DFT results

Zr substituting for Y in LaY2In9 [P4/mmm] (1 in 4) was studied in r²SCAN+SOC, where its density of states within about 0.4 eV of the Fermi level equals 0.413 states/eV per atom.